Calculated properties

Crystal	Space group	System	Functional	Remark	Result
otherwise H-passivated Si(001)-(2×1) surface	-	band of the antisymmetric Ge-H stretch of GeH3 bonded to Si (4 modes per cell) at the reacting site after the step Ge2H6(g) → GeH3* + GeH3* (at the two atoms of one dimer (bare Si and bare Si)), in-plane cell area of 2.4 nm²	r²SCAN+rVV10	the product may have lower forms	ω_harm (intensity-weighted mean) 2138 cm⁻¹; anharmonicity-corrected wavenumber (Morse model) 2061 cm⁻¹; harmonic frequency ω of the deuterated analog (D for H) 1524 cm⁻¹
reaction H₂O + Si₂H₆ → SiH₃(OH) + SiH₄ in aqueous solution	-	1 M undissociated species in pure water, implicit solvent only	ωB97M-V/SMD//B3LYP-D4	checked against only a few measurements	Gibbs free energy of reaction at 25 °C -83.8 kJ mol⁻¹; ΔE_rxn (electronic) -70.2 kJ mol⁻¹
gas-phase reaction B(NMe2) → B + NMe2	-	-	PBE0-D3(BJ)	-	B-N bond length to the leaving ligand in the reactant 1.371 Å; Wiberg-Mayer bond order to the leaving group (total) 1.47; relaxed bond stiffness (inverse compliance) of the bond being cleaved 667 N/m; atoms-in-molecules (AIM) charge on the leaving ligand in the reactant -0.76 e; D_e (frozen fragment geometries) 516 kJ mol⁻¹
Janus WSSe homobilayer with atomic sequence S-W-Se-Se-W-S and stacking sequence AbA BcB from bottom to top	-	anions in capital letters, lowest plane first, gate-doped equally from both sides, carrier distribution at 300 K, atoms not allowed to move, steps give the vacuum over the slab relative to that under it, both extrapolated to the plane equidistant from the topmost and bottommost atoms	r²SCAN+rVV10	this method missed its lab check	ΔV at n_h = 3×10¹³ cm⁻² -15.6 mV; ΔV at n_h = 1×10¹³ cm⁻² -26.1 mV; ΔV at n_h = 0.3×10¹³ cm⁻² -32.2 mV; potential step at zero carrier density -35.5 mV; electrostatic potential step at n_e = 0.3×10¹³ cm⁻² -31.3 mV; electrostatic potential step at n_e = 1×10¹³ cm⁻² -23.4 mV
indium-doped wurtzite AlN (8.33% of cation sites)	-	(0001) film, -3% biaxial strain, Al₄₄In₄N₄₈ SQS cell, homogeneous polarization switching via the h-BN-like structure	r²SCAN+rVV10	-	volume per cation site at the transition state 19.74 Å³; transition-state c/a ratio 1.616; calculated energy gap (at the transition state) 3.42 eV
GaAs	F4̄3m, cubic	ISF lying in the (111) plane	LDA on r²SCAN geometries	-	fault energy per unit area 51.8 mJ/m²
*CH₂NH₂ → *CHNH₂ + *H over Mo(111)	-	-	optB88-vdW//rev-vdW-DF2	the same calculation in rev-vdW-DF2 missed its lab check	forward activation barrier from the adsorbed reactant 0.67 eV
GaN(0001) with three NH₂ and one NH₃ per four surface Ga atoms (one adsorbate on each)	-	band of the wag of NH2 bonded to Ga (mixed with the torsion of NH3 bonded to Ga; torsion of NH2 bonded to Ga; the 3rd highest in wavenumber of 3 such; 2 modes per cell), in-plane cell area of 1.0 nm²	r²SCAN+rVV10	the slab has an unscreened polarization field	ω_harm (intensity-weighted mean) 593 cm⁻¹; harmonic frequency ω of the deuterated analog (D for H) 429 cm⁻¹
amorphous In-Ga-Zn oxide (In:Ga:Zn = 1:1:2)	-	Zn atom (bonded to 4 O; 3.37 Å from the defect) at interstitial H (charge -1; as a hydroxyl; nearest metals Ga at 2.3 Å, Zn at 2.4 Å, Zn at 2.5 Å, Zn at 2.5 Å and In at 3.1 Å)	r2SCAN	not checked against measurements; a learned potential made the glass; it may ionize in a larger cell; metals trap two of the electrons, and in HSE06 such forms are almost never as stable as charge +1; without the cell's charged background, about 0.2 eV higher per unit of positive charge; with the core hole its sign may differ	initial-state ΔBE(Zn 1s) vs. the Zn mean in the defect-free film 0.19 eV; defect-induced initial-state shift in the Zn 1s binding energy of the same atom 0.00 eV
B4 ZnO	-	Cu–H defect pair (Cu_Zn–Hᵢ), charge +1, spin 1/2, about Cs symmetry, nucleus: Zn with 4 O at 1.97 to 2.02 Å, 3.56 Å from the atom with the most spin	r²SCAN on HSE06 geometries	the isotropic part lacks core polarization	isotropic hyperfine coupling constant of ⁶⁷Zn -1.04 MHz; Zn-67 anisotropic HFCC A_dip (A∥ = A_iso + 2A_dip) 1.03 MHz
amorphous HfO₂ surface bearing 6.7 OH groups per nm²	-	reaction O-H* + HfCp(OMe)3 → O-Hf(C5H5)(OMe)2* + MeOH (HfCp(OMe)3 = (cyclopentadienyl)trimethoxohafnium) at a full inhibitor layer of bis(dimethylamino)dimethylsilane (bound by SiMe2(NMe2)2 + H* → SiC4H12N* + C2H7N; 1.7 per nm²), less one molecule per cell,, A = 1.19 nm² per cell	r²SCAN+rVV10	not checked against measurements; one patch of a glass that a learned potential made	TS energy relative to separated reactants -1.58 eV; activation barrier from the adsorbed state 0.46 eV; change in transition-state energy due to the inhibitor (inhibited − uninhibited, most favorable site on each) 0.42 eV; reaction energy to the adsorbed products, relative to the separated reactants -1.60 eV; E(separated products) − E(separated reactants) -1.50 eV
reaction PtCl₂(CO)₂* → PtCl₂(CO)* + CO* on Si-terminated PtSi(011) (axes b < a < c)	-	-	harmonic transition-state theory on RPBE//rev-vdW-DF2	it probably has a faster way to split; only an estimate, as no saddle converged	common logarithm of the rate constant of the back reaction in s⁻¹ per site, at 300 °C and unit coverages 2.9; reactive sticking coefficient at 300 °C (log10) -2.8
ZrN	Fm-3m	free-standing 0.81 nm diameter [110] nanowire, 14 atoms per repeat, as Zr7N7, 300 K, current along the wire	RPBE on rescaled r²SCAN geometries	not checked against measurements	G_ball 2.69 G₀; ballistic conductance per unit area 0.396 ×10¹⁵ S/m²; area-normalized ballistic conductance relative to bulk 0.355; (σ/τ)/(σ/τ)_bulk at equal constant τ 0.141; majority-spin ballistic conductance fraction G_maj/(G_maj + G_min) 63 %
gas-phase reaction BMe3(NHMe2) → BMe3 + HNMe2	-	-	ωB97M(2)//PBE0-D3(BJ)	this method missed its lab check	reaction enthalpy for bond cleavage at 298 K 82.1 kJ mol⁻¹
wurtzite CdS	P63mc	As on S's site	r²SCAN+rVV10	-	As–S nearest-neighbour bond length for charge +3 2.32 Å; displacement of As from the lattice site in charge state +3 2.19 Å; As–Cd nearest-neighbour bond length for charge 0 2.56 Å; displacement of As from the lattice site in charge state 0 0.05 Å
WI* on W(110)	-	-	RPBE//rev-vdW-DF2	the same calculation in rev-vdW-DF2 missed its lab check; a pose with a barely broken bond is lower; some starts fell apart, so it may be short-lived	ΔE_f (vs. W(s), HI(g), H₂(g)) -0.60 eV
MgSiO₃ in the amorphous state	-	reaction Si-O + HF → Si-F + H-O of one molecule with one Si-O bond, for cleavage of one typical Si–O bond of length 1.62 Å, Si center bound to 4 O, departing O bound to 1 Si and 2 Mg, angles at O of 98° and 130° to the bond	PBE0-D3(BJ) on r²SCAN+rVV10 geometries	not checked against measurements; a learned potential made the glass; other bonds change too; the search is unsure in glasses with a metal	energy of the molecular precursor state relative to the gas-phase molecule plus the empty glass -1.07 eV
CH3CH(CH2)OH adsorbed on Cu(111)	-	-	r²SCAN+rVV10//rev-vdW-DF2	the same calculation in rev-vdW-DF2 missed its lab check	energy of formation from CH₄(g), H₂O(g) and H₂(g) 2.66 eV
SiF₂N(CH₃)₂ adspecies on the Si-terminated (011) surface of IrSi (cell axes b < a < c)	-	-	RPBE//rev-vdW-DF2	the same calculation in rev-vdW-DF2 missed its lab check	formation energy referenced to gas-phase CH₄, NH₃, SiH₄, HF and H₂ -1.64 eV
NHN adsorbed on Ru(10-11)	-	-	RPBE//rev-vdW-DF2	the same calculation in rev-vdW-DF2 missed its lab check	formation energy (reference species: NH₃(g), H₂(g)) 1.29 eV
gaseous W(NH2)3	-	name: triamidotungsten	PBE0-D3(BJ)//ωB97X-D3(BJ)	-	doublet-state electronic energy with respect to the quartet state 0.39 eV
AuAl2	Fm-3m	0.2 at.% excess Al	RPBE + transition-state theory with r²SCAN vibrations	the same calculation in r2SCAN missed its lab check on diffusion in compounds; a lower path may exist	local Arrhenius slope at 300 °C, as an activation energy, of the net-transport (not tracer) diffusivity of Al 1.95 eV; log10 D_Al (cm²/s) at 100 °C, net transport, not tracer -28.6; log10 D_Al (cm²/s) at 300 °C, net transport, not tracer -19.5; log10 D_Al (cm²/s) at 400 °C, net transport, not tracer -16.9
bare m-WO₃(001) surface	-	ordered monolayer of the carboxylic acid C13H26O2 (R-COOH → RCOO* + H*, R = dodecyl, H* on a surface anion), grafting density 1.84 molecules/nm², 1 per simulation cell	rev-vdW-DF2	protons moved, so the layer isn't quite the equation's product	number of gauche torsions along the tails, N_g 0 per cell; average number of molecule–surface bonds 1 per molecule; bond distance between the adsorbate O and the surface W 2.17 Å
the gas-phase reaction ZrBr → Zr + Br	-	-	PBE0-D3(BJ)	not checked against measurements; spin-orbit coupling is treated only roughly; a ground state's spin is unsure	reaction enthalpy for bond cleavage at 298 K 424.1 kJ mol⁻¹; entropy of reaction at 298 K and 1 bar 91 J/(mol K)